When F6 Mg1 Pb1 (11-20) (R-3) (13.3-Å-thick slab) is calculated with r2SCAN, the surface energy σ is 0.73 J m-2.
We ran LDA on Co4 Ge6 Mg1 (001) (I-42m) (4.3-Å-thick slab) (remark: doubtful: it includes the strain energy of another functional's geometry) and found that its surface energy σ is 1.80 J m-2.
When the (001) surface of Tl2CdGeS4 (I-42m) (6.5 Å film) is calculated with r2SCAN, the surface energy σ is 0.80 J m-2.
When the (100) surface of SrMgPt2Zn (I-4m2) (4.2 Å film) is calculated with PBEsol, the surface energy σ is 1.05 J m-2.
When Pt1 Zn3 (100) (I4/mmm) (3.7-Å-thick slab) is calculated with HSE06 (remark: doubtful: it includes the strain energy of another functional's geometry), the surface energy σ is 1.10 J m-2.
When Ge2 Ta3 (100) (P4/mbm) (6.8-Å-thick slab) is calculated with r2SCAN, the surface energy σ is 2.25 J m-2.
When Bi1 Mg6 Sn5 (001) (Immm) (21.7-Å-thick slab) is calculated with LDA (remark: doubtful: it includes the strain energy of another functional's geometry), the surface energy σ is 0.59 J m-2.
We ran PET-OMAD-S (machine-learned potential) on the (10-10) surface of La3In2Ga (P-3m1) (14.1 Å film) and found that its surface energy σ is 0.69 J m-2.
When Mo4 Nb1 W5 (110) (P4/mmm) (8.9-Å-thick slab) is calculated with HSE06 (remark: doubtful: it includes the strain energy of another functional's geometry), the surface energy σ is 3.46 J m-2.
We ran HSE12s on Cu2 Y3 Zn4 (001) (C2/m) (7.6-Å-thick slab) (remark: doubtful: it includes the strain energy of another functional's geometry) and found that its surface energy σ is 1.10 J m-2.
We ran HISS+SOC on Al2 C1 Fe2 La2 (010) (C2/m) (6.3-Å-thick slab) (remark: doubtful: it includes the strain energy of another functional's geometry) and found that its surface energy σ is 1.63 J m-2.
When Cu4 Ni4 Pt1 (100) (I4/mmm) (7.6-Å-thick slab) is calculated with HSE06 (remark: doubtful: it includes the strain energy of another functional's geometry), the surface energy σ is 0.79 J m-2.
We ran SevenNet-0 (machine-learned potential) on Cr1 Hf2 N4 Ti1 (100) (I-4m2) (10.9-Å-thick slab) and found that its surface energy σ is 1.16 J m-2.
When Ge2 Ni1 Ti1 (101) (P4/nmm) (10.1-Å-thick slab) is calculated with HSE06 (remark: doubtful: it includes the strain energy of another functional's geometry), the surface energy σ is 1.64 J m-2.
We ran mBEEF on O2 Sr1 (010) (C2/c) (7.6-Å-thick slab) (remark: doubtful: it includes the strain energy of another functional's geometry) and found that its surface energy σ is 1.02 J m-2.
When Ag1 Lu1 Te2 (101) (P-42_1m) (7.7-Å-thick slab) is calculated with AM05 (remark: doubtful: it includes the strain energy of another functional's geometry), the surface energy σ is 0.45 J m-2.